Simulation summary

## Hf3Si3N8 (R3, no. 146)
PET-OMat-S (machine-learned potential) results
energy of formation: -1.2 eV per atom

## LiBaPrTeO6 (F-43m, no. 216)
DFT-PBE results
energy of formation: -2.2 eV per atom

## CsKI2 (P-3m1)
DFT-PBEsol results
energy of formation: -1.7 eV per atom

## RuPtO4 (Cmmm, no. 65)
DFT-PBE results
remark: doubtful: it includes the strain energy of another functional's geometry
energy of formation: -0.7 eV per atom

## TeSe (C2), C2 order with 100% unlike pairs
r2SCAN+D3(BJ) results
remark: doubtful: it includes the strain energy of another functional's geometry
energy of formation: 0.0 eV per atom

## Na2HgSiO4 (C2221, no. 20)
MACE-MPA-0 (machine-learned potential) results
energy of formation: -1.9 eV per atom

## TlGa2As3 (I-4m2, no. 119)
PBEsol+D3(BJ) results
remark: doubtful: it includes the strain energy of another functional's geometry
energy of formation: -0.1 eV per atom

## La2AuAgSb4 (P-4m2, no. 115)
DFT-PBEsol results
energy of formation: -0.8 eV per atom

## Ba3SrTa2O9 (P-3m1, no. 164)
DFT-PBEsol results
energy of formation: -3.1 eV per atom

## Ge2VSbSe5 (P3m1, no. 156)
PBE+D2 results
remark: doubtful: it includes the strain energy of another functional's geometry
energy of formation: -0.3 eV per atom

## ordered WTiS1.5Se2.5 (P3m1, no. 156)
PBE+D3(BJ) results
energy of formation: -0.9 eV per atom

## ilmenite-type manganese metastannate
DFT-PBEsol results
energy of formation: -1.6 eV per atom